Calculated properties

According to Boltzmann equation in r2SCAN, with Si's mass set to 118.7, monoclinic Li2ZnSiS4 (space group Pc) (temperature: 300, mass of: Si, mass: 118.7) has a share of the lattice thermal conductivity that is tunnelling between modes at 300 K by the Boltzmann equation in r2SCAN, with one element's mass changed of 1.76 %, a share of the heat-carrying phonons' scattering that is by four-phonon collisions at 300 K by the Boltzmann equation in r2SCAN, with one element's mass changed of 9.3 %, a free path beyond which half of the heat is carried at 300 K by the Boltzmann equation in r2SCAN, with one element's mass changed of 107.8 nm, a lattice thermal conductivity along a at 300 K by the Boltzmann equation in r2SCAN, with one element's mass changed of 8.93 W/(m K), a lattice thermal conductivity along b at 300 K by the Boltzmann equation in r2SCAN, with one element's mass changed of 7.79 W/(m K) and a lattice thermal conductivity along c at 300 K by the Boltzmann equation in r2SCAN, with one element's mass changed of 7.99 W/(m K).
According to DFT-r2SCAN, Li2Cu3 (space group P-1) has a width of the hyperbolic range of photon energy of 0.00 eV, a chroma C* of 6, a lightness L* of 86, a redness a* of 2, a yellowness b* of 5 and a least plasma energy over polarisations of 4.91 eV.